Simulation summary

r²SCAN+rVV10//rev-vdW-DF2 gives the reaction cyclo[C(C(CH)(CH3))CCHC(CH3)(O)CHCH]* → cyclo[C(C(C)(CH3))CCHC(CH3)(O)CHCH]* + H* on Ru(10-11) (remark: not checked against measurements) a reaction energy E_rxn, non-interacting separate adsorbates of -0.29 eV.
HSE06-D3(BJ)//r²SCAN+rVV10 gives the reaction MoOF4 → MoOF3* + F* at a full inhibitor layer of (dimethylamino)trimethylsilane (bound by SiMe3(NMe2) + H* → SiC3H9* + C2H7N; 2.8 per nm²), less one molecule per cell, on amorphous SiO2 with 4.1 OH per nm² (1.45 nm² cell) (remark: not checked against measurements; one patch of a glass that a learned potential made; the slab has a lower form) an energy change of reaction from isolated reactants to adsorbed products of -0.74 eV.
rev-vdW-DF2 predicts that SiBr₃* → SiBr₂* + Br* on Mo(110) (remark: not checked against measurements) has a reaction energy E_rxn, non-interacting separate adsorbates of -1.91 eV.
r²SCAN+rVV10//rev-vdW-DF2 gives the reaction HCO* → CH* + O* on Rh(211) (remark: not checked against measurements; the slab's lower magnetic state isn't used) a reaction energy E_rxn, non-interacting separate adsorbates of -0.35 eV.
optB88-vdW//r²SCAN+rVV10 gives the reaction Hf(NMe2)4 → HfC8H24N4(H)* (in which the surface's O-H bond parts, with what it took from the surface in brackets; Hf(NMe2)4 = tetrakis(dimethylamido)hafnium) at a full inhibitor layer of ethanethiol (bound by EtSH + OH* → C2H5S* + H2O; 3.3 per nm²) on a-HfO₂ with a surface OH coverage of 6.7 per nm² (1.19 nm² supercell) (remark: not checked against measurements; one patch of a glass that a learned potential made) an energy change of reaction from isolated reactants to adsorbed products of -1.63 eV.
r²SCAN+rVV10//rev-vdW-DF2 gives N₂(a) → 2 N(a) over Ir(111) (remark: not checked against measurements) a reaction energy E_rxn, non-interacting separate adsorbates of -0.17 eV.
r²SCAN+rVV10//rev-vdW-DF2 predicts that W(OH)F₄* → WF₄* + OH* on W(110) (remark: this method puts whole depositions too far uphill) has a reaction energy E_rxn, non-interacting separate adsorbates of -0.57 eV.
RPBE//rev-vdW-DF2 gives H atom transfer from adsorbed AlHCl to the Al-terminated Al₃Ta(110) surface, leaving AlCl* (remark: this method puts whole depositions too far uphill) a reaction energy E_rxn, non-interacting separate adsorbates of 0.64 eV.